DFT results

With r²SCAN, we obtain for MgTi2VPd2 [P4/mmm] an E_f of -0.48 eV per atom.
With r²SCAN, we obtain for LiTcO₃ [R3c] a theoretical density of 5.17 g cm⁻³, an energy above the lowest-energy combination of other phases of 44 meV/atom, a cohesion energy of 5.08 eV per atom and an electronic density of states at the Fermi level N(EF) of 0.32 per eV per atom.
Calculations on Mn₅GeO₈ [C2] with r²SCAN yield a highest magnetic moment on any atom of 4.00 Bohr magnetons, a magnetic polarization J of 0.23 T, a magnitude of the spin polarisation of the Fermi-level density of states of 14 % and a magnetic energy difference ΔE = E_other − EFM (lowest-energy other order) of -86 meV per magnetic atom.
Calculations on CsVO₂ [I4̄2d] with r²SCAN+rVV10 yield a highest magnetic moment on any atom of 1.44 Bohr magnetons, a magnetic polarization J of 0.32 T, a magnitude of the spin polarisation of the Fermi-level density of states of 100 % and a magnetic energy difference ΔE = E_other − EFM (lowest-energy other order) of 10 meV per magnetic atom.
With PBE, we obtain for CrCo [P4/mmm] a K0 of 263 GPa.
Calculations on Mg₂Ni₃Si Laves phase with r²SCAN yield an E_f of -0.44 eV per atom.
Calculations on Fe₃ICl₅ [P31m] with r²SCAN+rVV10 yield a theoretical density of 3.72 g cm⁻³, an energy above the lowest-energy combination of other phases of 19 meV/atom and a cohesion energy of 3.53 eV per atom.
Calculations on AsS₃ [C2] with r²SCAN+rVV10 yield an E_f of -0.08 eV per atom.
With PBE, we obtain for Ni₂Mn₃F₁₀ [C2/m] a net magnetization of 0.73 μB per atom.
With r²SCAN, we obtain for BC8 Ge a theoretical density of 5.70 g cm⁻³, an energy above the lowest-energy combination of other phases of 167 meV/atom, a cohesion energy of 3.71 eV per atom and an electronic density of states at the Fermi level N(EF) of 0.10 per eV per atom. As measured, it has a density of 5846 kg/m³ (δ, cubic, metastable, decompressed from high pressure). As measured, Ge (diamond structure, Fd-3m) has a cohesive energy of 3.85 eV per atom (single crystal).
With r²SCAN, we obtain for Sr₆Ni₃N [P3̄m1] a volume of 32.3 Å³/atom.
With r²SCAN, we obtain for Lu₄NbTl₃ [I4/mcm] a theoretical density of 11.97 g cm⁻³, an energy above the lowest-energy combination of other phases of 79 meV/atom, a cohesion energy of 3.99 eV per atom and an electronic density of states at the Fermi level N(EF) of 0.65 per eV per atom.
With r²SCAN, we obtain for TmCo3B2 [P6/mmm] (remark: 4f moments left out) a highest magnetic moment on any atom of 0.58 Bohr magnetons, a magnetic polarization J of 0.05 T, a magnitude of the spin polarisation of the Fermi-level density of states of 7 % and a magnetic energy difference ΔE = E_other − EFM (lowest-energy other order) of -8 meV per magnetic atom.
With r²SCAN+rVV10, we obtain for SnGeSe2 [Pmn21] a volume of 25.3 Å³/atom.
With PBE, we obtain for defect chalcopyrite ZnIn₂Se₄ a calculated minimum direct band gap of 0.98 eV. Experiment gives it a smallest direct gap of 1.82 eV (thiogallate, 300 K, optical).
With r²SCAN+rVV10, we obtain for Sc₂VTe₄ [Cm] an E_f of -1.20 eV per atom.
With r²SCAN+U, we obtain for Fe2InO4 [P1] a calculated minimum direct band gap of 0.62 eV.
Calculations on K₂WO₄ [C2/m] with PBE yield a calculated Eg of 4.53 eV.
Calculations on Ba₂RuZn₃As₄ [C2/m] with r²SCAN yield a net magnetization of 0.00 μB per atom.
Calculations on Ba3MnS5 [P63/m] with r²SCAN yield a volume of 25.8 Å³/atom.
Calculations on double perovskite La₂MgRhO₆ with PBE yield an E_f of -2.52 eV per atom.
With r²SCAN+rVV10, we obtain for NiIrPS3 [P21] a net magnetization of 0.00 μB per atom.
With HSE06+D3, we obtain for NbSe₂Br₂ [P1̄] a calculated minimum direct band gap of 1.84 eV, a theoretical density of 5.57 g cm⁻³ and an energy above the lowest-energy combination of other phases of -33 meV/atom.
With r²SCAN, we obtain for NiBeAl [Pnma] a volume of 10.8 Å³/atom.